Calculated properties

SrCaLa2Ag2Te6 (No. 6)
functional: TM
E_f: -1.29 eV atom⁻¹

Cu2ZrTeS2 (C2/m)
functional: DFT-PBEsol
E_f: -0.75 eV atom⁻¹

Ac4CoCl5 (No. 71)
functional: r2SCAN+rVV10
E_f: -1.89 eV atom⁻¹

ReSeTe (No. 2)
functional: MS-B86bl
remark: doubtful: it includes the strain energy of another functional's geometry
E_f: -0.20 eV atom⁻¹

Hf10Ga6N (No. 162)
functional: DFT-HSE06
remark: doubtful: it includes the strain energy of another functional's geometry
E_f: -0.70 eV atom⁻¹

Nb2Ru3Al (No. 123)
functional: BEEF-vdW
remark: doubtful: it includes the strain energy of another functional's geometry
E_f: -0.46 eV atom⁻¹

SrGa6 (No. 125)
functional: SevenNet-l3i5 (machine-learned potential)
E_f: -0.26 eV atom⁻¹

tetragonal MgF2
functional: DFT (LDA)
remark: doubtful: it includes the strain energy of another functional's geometry
E_f: -3.82 eV atom⁻¹
observed: formation enthalpy -1113 kJ/mol (298 K)

TaCo6Ge6 (No. 191)
functional: DFT-r2SCAN
E_f: -0.07 eV atom⁻¹

Sr3Ga2O6 (No. 139)
functional: DFT-PBEsol
E_f: -2.51 eV atom⁻¹

Hf4MoWSi4 (No. 83)
functional: DFT (LDA)
remark: doubtful: it includes the strain energy of another functional's geometry
E_f: -0.79 eV atom⁻¹

SrAgCrTe3 (No. 11)
functional: r2SCAN+rVV10
remark: doubtful: it includes the strain energy of another functional's geometry
E_f: -0.84 eV atom⁻¹